electron-impact ion-pair formation from gas-phase MoHCl4 giving MoHCl3⁺ and Cl⁻ | PBE0-D3(BJ)//ωB97X-D3(BJ) (remark: not checked against measurements) | thermochemical threshold at 0 K 7.73 eV
clean (100) surface of tungsten, one impact of a neutral 8 eV He atom, incident along the normal, on a line that passes 0.35 Å from W 1.5 Å below the top and 1.87 Å from W 3.1 Å below the top, slab at 0 K, depths below the host's highest atom, negative above it | r2SCAN molecular dynamics (remark: one trajectory, not a mean) | depth of the incident particle at 0.7 fs -2.77 Å | depth of the incident particle at 4 fs -2.12 Å | depth of the incident particle at 7.5 fs -1.47 Å | depth of the incident particle at 11.1 fs -0.83 Å | depth of the incident particle at 15.2 fs -0.19 Å | depth of the incident particle at 20 fs 0.28 Å
a-In–Ga–Zn–O with cation ratio In:Ga:Zn = 1:2:1, Ga atom (bonded to 4 O at 1.83 to 1.87 Å), defect-free, melt-quenched sample 2 | HSE06 on r2SCAN geometries (remark: such values missed their lab check; a learned potential made the glass) | ⁷¹Ga quadrupole coupling constant (C_Q) -15.3 MHz
Ru(0001), with a quarter layer of O in hcp hollows (2×2), Cl atom (bonded to B) of intact adsorbed BCl3, coverage 0.99 per nm² | PBEsol ΔSCF on r2SCAN+rVV10 geometries (remark: not checked against measurements; at best metastable, as a reacted form is lower) | Cl 2p3/2 binding energy shift relative to Cl bonded to B in gas-phase BCl3 (work function of the adsorbate-free surface added) -2.83 eV
clean platinum (111) surface, MoOCl4 adsorbed, in-plane cell area 1.07 nm² | r2SCAN+rVV10 (remark: its electronic state is in doubt) | shortest distance from the molecule's Mo to the surface's Pt 2.64 Å | shortest distance from the molecule's Cl to the surface's Pt 2.38 Å | largest Mo-Cl bond stretch on adsorption 17 % | Bader net charge of the adsorbate -0.32 e
AlN (wurtzite), Mg content 25% and Sn content 25% of cation sites, fully relaxed, single Al24Mg12Sn12N48 SQS | PBEsol | ε11^S (static, ⊥ c) 9.91 | ε∥(0) for E ∥ c at fixed strain 11.72
LaOs2B2 (Fddd), r2SCAN structure, axes a < b < c | PBEsol + Boltzmann transport with a constant mean free path (remark: the same calculation in r2SCAN missed its lab check; the mean Hall coefficient's sign depends on the scattering that is assumed; so anisotropic that a polycrystal's value can lie far from the mean) | initial slope dρ_H/dB of the ordinary Hall resistivity for B ∥ a at 295 K (negative if electron-like) -2.42 ×10⁻¹⁰ m³/C | ordinary low-field Hall coefficient RH for B ∥ b at 295 K (negative for electrons) 0.963 ×10⁻¹⁰ m³/C | ordinary Hall coefficient R0 in the low-field limit (T = 295 K, H ∥ c, negative for electrons) 3.67 ×10⁻¹⁰ m³/C | direction-averaged ordinary low-field Hall coefficient RH at 295 K (negative for electrons) 0.737 ×10⁻¹⁰ m³/C
interstitial F at the Σ5 (310)[001] symmetric tilt grain boundary in fluorite CoSi2, solute coverage 1.12 atoms/nm² | PBEsol (remark: not checked against measurements; a lower structure may exist) | segregation energy at the most favourable site relative to the corresponding bulk CoSi2 site, negative if bound -2.51 eV
gaseous SiF4(PMe3), name: tetrafluoro(trimethylphosphine)silicon | PBE0-D3(BJ)//ωB97X-D3(BJ) (remark: not checked against measurements; the ion is at best metastable) | vertical detachment energy of the anion (weakly bound fragments) 2.67 eV
bare non-crystalline InGaZnO4, surface In atom (bonded to 4 O, and to Cl of the adsorbate; 1.2 Å below the adsorbate-free surface's top heavy atom) beside intact adsorbed ZrCl4, θ = 0.86 nm⁻² | PBEsol ΔSCF on r2SCAN+rVV10 geometries (remark: its lab check passed, but had no case like this; one small patch, and a learned potential made the glass) | In 3d5/2 binding energy shift relative to the substrate peak 0.29 eV
β-Si3N4(0001) surface with 6.0 NH2/nm² and 6.0 NH/nm², reaction N-TaCl4* + NH3 → N-TaCl3(NH2)* + HCl (co-reactant's ligand exchange; following N-H* + TaCl5 → N-TaCl4* + HCl; the grafted Ta is bonded to one N of the surface; one surface proton has also moved), in-plane supercell area 1.50 nm² | r2SCAN+rVV10 (remark: this method missed its lab check on barriers; other bonds change too; the saddle may be that of another motion) | overall reaction barrier, maximum energy rise from any state to a subsequent state, including product desorption 1.85 eV
the gas-phase dissociative electron attachment e⁻ + CH2FCHF → CH2FCF + H⁻, parent molecule: 1,2-difluoroethyl radical | B2GP-PLYP-D3(BJ)//ωB97X-D3(BJ) (remark: not checked against measurements) | thermochemical threshold at 0 K 3.37 eV
gaseous [TaCl5]2, name: tantalum pentachloride dimer | ωB97M-V//ωB97X-D3(BJ) | tantalum 5d content of the orbital containing the added electron in the relaxed negative ion 70 % | chlorine 3p content of the orbital containing the added electron in the relaxed negative ion 24 % | fraction of the relaxed anion's excess-electron orbital outside the occupied free-atom shells 6 % | r.m.s. radius of the attached electron's orbital in the geometry-optimised anion 1.7 Å
AlN(0001) face with θ_NH2 = 3/4 and θ_NH3 = 1/4 on the topmost Al sites, etch step *Al + *NH2 + HI(g) → *Al-I + NH3(g) (HI turning NH2 into NH3), A_cell = 1.00 nm² | r2SCAN+rVV10 (remark: the polar slab has an unscreened field; the saddle covers only a later part of the step; the saddle may be that of another motion) | Al-I distance at the transition state (a bond that the reaction forms) 4.15 Å | N-H distance at the transition state (a bond that the reaction forms) 1.03 Å | iodine–hydrogen separation in the transition state for the bond that breaks 2.53 Å | nitrogen–aluminum separation in the transition state for the bond that breaks 1.93 Å
Cu(CH3CH(CH3)NC(CH3)NC(CH3)CH3) moiety bound to the (111) face of elemental copper | r2SCAN+rVV10//rev-vdW-DF2 (remark: the same calculation in rev-vdW-DF2 missed its lab check) | E_f (vs. Cu(s), CH4(g), NH3(g), H2(g)) 7.65 eV
rhodium aluminide (Pm-3m), (1 0 0) surface plane, outer planes as cut: Rh/Al/Rh/Al at depths of 0.0/1.5/3.0/4.5 Å | r2SCAN+rVV10//rev-vdW-DF2 (remark: not checked against measurements) | electron work function 4.33 eV
substitutional Si on Ti sites at the (131) twin boundary in C54 TiSi2, 1.37 nm⁻² solute, setting a < b < c | r2SCAN | shortest Si–Si interatomic distance 2.46 Å | shortest Si-Ti contact 2.75 Å | Bader charge on the silicon solute -0.19 e | grain boundary expansion relative to the clean boundary, measured along the boundary normal 0.02 Å
clean NiSi(010) surface (indexed in Pnma with b as the shortest axis), C atom (bonded to 3 H and Si) of intact adsorbed SiMeCl3, θ = 0.89 nm⁻² | r2SCAN ΔSCF on r2SCAN+rVV10 geometries (remark: its lab check passed, but had no case like this; the thin slab distorts; the surface is metastable, as it has a lower form; at best metastable, as a reacted form is lower) | Fermi-referenced C 1s XPS binding energy calibrated to a single measured peak 284.39 eV
cubic SrTiO3 (Pm-3m), interstitial Mo | r2SCAN (remark: this charge state isn't settled) | nearest-neighbor Mo-O distance (charge state +4) 1.91 Å
ferroelectric lithium tantalate (R3c), Ga dopant on a Ta site | r2SCAN | number of unpaired electrons in the +4 charge state 0.0 | number of unpaired electrons in the +3 charge state 1 | number of unpaired electrons in the -2 charge state 0.0 | on-site magnetic moment of Ga in the +3 charge state, integrated over the PAW sphere 0.00 Bohr magnetons
reaction cyclo[C(CF3)CHC(CF3)OSiO]* → SiOC(CF3)(CHC(CF3)(O))* on Rh(211) | optB88-vdW//rev-vdW-DF2 (remark: not checked against measurements) | energy change of the surface reaction, each species adsorbed on its own 0.12 eV
In-Zn-O in the amorphous phase (In:Zn at. ratio 5:1), O atom (bonded to 3 In and 1 Zn at 2.08 to 2.20 Å), defect-free, melt-quenched sample 2 | r2SCAN (remark: such values missed their lab check; a learned potential made the glass) | ¹⁷O quadrupole coupling constant (C_Q) 5.14 MHz | quadrupolar asymmetry parameter ηQ 0.44
ordered Hf0.5Zr0.5O2 (P-1), Ti dopant on a Hf site, alloy with an ordered atomic arrangement | r2SCAN (remark: the spin is unsure) | number of unpaired electrons in the 0 charge state 0.0 | number of unpaired electrons in the -1 charge state 1 | number of unpaired electrons in the -2 charge state 2 | on-site magnetic moment of Ti in the -1 charge state, integrated over the PAW sphere 0.86 Bohr magnetons | on-site magnetic moment of Ti in the -2 charge state, integrated over the PAW sphere 1.39 Bohr magnetons
non-crystalline ZrSiO4, reaction Si-O + H2O → Si-OH + H-O of one molecule with one Si-O bond, mean of representative bonds, n = 3 | r2SCAN+rVV10 (remark: barely checked against measurements; a learned potential made the glass; probably about 0.2 eV too low, to judge by coupled cluster on molecules; the search is unsure in glasses with a metal; at some sites the attacked bond doesn't fully break; includes the molecule's move from another atom, where it may react more easily; at some sites a higher saddle may lie on the way; at some sites the H passes by way of another atom) | activation energy relative to the molecule's lowest-energy state next to the bond 2.16 eV
clean (0001)-oriented α-Al2O3 slab, ligand transfer O* + Hacac → O-H* + acac*, which hands acac to a top Al atom (originally bonded to 3 O), 1.37 nm² slab cell | r2SCAN+rVV10 | length of the newly formed O-Al bond in the product 1.81 Å | length of the newly formed H-O bond in the product 0.98 Å
amorphous Ga2O3 (a-Ga2O3), O atom (bonded to 3 Ga; 3.11 Å from the defect) at an O vacancy holding one H (charge +1; as H on metal; the missing O was bonded to 3 Ga; nearest metals Ga at 1.8 Å, Ga at 1.8 Å, Ga at 2.6 Å, Ga at 3.1 Å and Ga at 3.4 Å) | LAK on r2SCAN geometries (remark: such values missed their lab check; a learned potential made the glass; the sign means little, as η is near 1) | ¹⁷O quadrupole coupling constant (C_Q) 5.81 MHz
Ta(NH3)Cl3 on N-terminated ε-TaN(10-11) | rev-vdW-DF2 (remark: this method missed its lab check) | E_f (vs. Ta(s), HCl(g), NH3(g), H2(g)) -6.82 eV
tantalum carbide (Fm-3m), Cl hopping between interstitial positions, at rest Cl takes a site of C and pushes that atom out, under 1 bar of Cl2, as if the solution stayed dilute and no compound formed | r2SCAN + harmonic transition-state theory (remark: not checked against measurements; the small cell strains the interstitial, raising its energy; the small cell strains the saddle, raising its energy; a lower path may have been missed) | log10 permeability in atoms/(m·s) at 100 °C -141.9 | log10 permeability in atoms/(m·s) at 400 °C -70.9 | log10 permeability in atoms/(m·s) at 800 °C -37.9
a bilayer of H-WSTe (Te-W-S from the bottom) on WSe2 in AbA AbA stacking, sites lettered from the bottom, anions in capitals, strained to a common lattice | HSE06-D3(BJ) on r2SCAN+rVV10 geometries (remark: not checked against measurements) | out-of-plane potential difference (top minus bottom, in vacuum) -1470.0 mV
SiC (F-43m), interstitial H at the coherent twin boundary on (111), a rotation twin, charge +1 | PBEsol on r2SCAN geometries (remark: not checked against measurements) | minimum segregation energy over sites in the planar fault, for the side of the polar fault on which the defect has the lower energy, negative if bound to the fault 0.039 eV | dopant segregation energy at the most favorable site near the fault, taken from the side of the polar fault with the lower dopant energy, negative values meaning segregation is favored 0.006 eV
Sc-doped wurtzite GaN with Sc on 25% of cation sites, (0001) film, -1% biaxial strain, one Ga36Sc12N48 SQS | LDA (remark: the same calculation in r2SCAN+rVV10 missed its lab check) | in-plane optical dielectric constant (perpendicular to c) 6.00 | out-of-plane optical dielectric constant (parallel to c) 6.21
hydrogenated amorphous silicon nitride (SiN:H) with 20% H (modelled as Si44N62H26), one H2 molecule | PBE0-D3(BJ) on r2SCAN+rVV10 geometries (remark: not checked against measurements; the glass is a bond-switching model) | solution energy at the most stable site (relative to the free gas, negative if bound, median of 5 cells) -0.12 eV